According to DFT (r2SCAN), HfZr5C3O2 (space group Cm) has an energy of formation of -1.72 eV/atom.
At the DFT-PBEsol level, Hf4ZrAl (space group P-6) shows an energy of formation of -0.12 eV/atom.
At the r2SCAN+D3(BJ) level, a sheet of Hf2NbSnS8 (space group P2/m) (1 layer) shows an energy of formation of -1.28 eV/atom.
According to r2SCAN+D3(BJ), Hf3Se8Sn (space group #10) has an energy of formation of -1.23 eV/atom.
According to PET-MAD-S 1.6 (machine-learned potential), AsKLi2 (space group #59) has an energy of formation of -0.72 eV/atom.
At the DFT-PBEsol level, Co9Fe2Mn (space group #123) shows an energy of formation of 0.04 eV/atom.
At the DFT-PBEsol level, InScYZn (space group #216) shows an energy of formation of -0.43 eV/atom.
According to rSCAN, SrSeO4 (strontium selenate) (space group #88) (remark: doubtful: it includes the strain energy of another functional's geometry) has an energy of formation of -1.88 eV/atom. Experiment gives SrSeO4 (P21/c) a formation enthalpy of -1142.6 kJ/mol (298 K).
According to rVV10, La4Zn3Ga (space group R-3m) (remark: doubtful: it includes the strain energy of another functional's geometry) has an energy of formation of -0.40 eV/atom.
According to PET-OMat-S (machine-learned potential), Be4SbAsN6 (space group Cm) has an energy of formation of -0.50 eV/atom.
According to DFT (LDA), GaIn3P2Sb2 (space group #156) (remark: doubtful: it includes the strain energy of another functional's geometry) has an energy of formation of -0.12 eV/atom.
At the hybrid DFT (HSE06) level, NbRh (space group #11) (remark: doubtful: it includes the strain energy of another functional's geometry) shows an energy of formation of -0.57 eV/atom.
According to DFT-PBEsol, Co3IrNb4Pb4 (space group #215) has an energy of formation of -0.03 eV/atom.
According to PET-OMAD-S (machine-learned potential), BaY4In5 (space group P4/mmm) has an energy of formation of -0.52 eV/atom.
At the HSE06+D3(BJ) level, Pd2SSeTe2 (space group #156) (remark: doubtful: it includes the strain energy of another functional's geometry) shows an energy of formation of -0.37 eV/atom.
At the DFT (r2SCAN) level, GaPt4Sn5Y4 (space group #1) shows an energy of formation of -0.91 eV/atom.
According to r2SCAN+D3(BJ), Si4C3Ge (space group Pmn21) has an energy of formation of 0.07 eV/atom.
According to DFT (r2SCAN), Co4Fe2GeSi3 (space group #25) (remark: doubtful: it includes the strain energy of another functional's geometry) has an energy of formation of -0.21 eV/atom.
According to DFT-PBEsol, SrS2 (strontium disulfide) (space group #15) has an energy of formation of -1.47 eV/atom.
According to r2SCAN+SOC, C4Mo2SiTi (space group #156) (remark: doubtful: it includes the strain energy of another functional's geometry) has an energy of formation of 0.08 eV/atom.
According to BEEF-vdW, S6Sn5 (space group #12) has an energy of formation of -0.47 eV/atom.
At the hybrid DFT (HSE06) level, AuRhSb2Ta12 (space group #25) shows an energy of formation of -0.21 eV/atom.
According to hybrid DFT (HSE06), VSnS4 (space group Imma) (remark: doubtful: it includes the strain energy of another functional's geometry) has an energy of formation of -0.66 eV/atom.
At the DFT-PBEsol level, Co3InSc2 (space group #194) shows an energy of formation of -0.28 eV/atom.
According to PET-MAD-S 1.6+D3(BJ) (machine-learned potential), NaClF2 (space group R-3m) has an energy of formation of -1.77 eV/atom.
According to hybrid DFT (HSE06), Bi3CoMn2S6 (space group #12) (remark: doubtful) has an energy of formation of -0.47 eV/atom.
According to hybrid DFT (HSE06), RhPt3 (space group Pm-3m) (remark: doubtful: it includes the strain energy of another functional's geometry) has an energy of formation of 0.00 eV/atom.
At the PET-OMAD-S (machine-learned potential) level, Cu2ZnSiSe2Te2 (space group Fmm2) shows an energy of formation of -0.24 eV/atom.
At the DFT (r2SCAN) level, N2NaTa (space group #122) shows an energy of formation of -1.08 eV/atom.
At the DFT (r2SCAN) level, Al3Ga2La3O14Sn (space group #150) shows an energy of formation of -3.08 eV/atom.
According to r2SCAN+rVV10, MoPt2S5Te (space group #8) has an energy of formation of -0.43 eV/atom.
At the DFT (r2SCAN) level, Hf4FeSi (space group P4/mcc) shows an energy of formation of -0.33 eV/atom.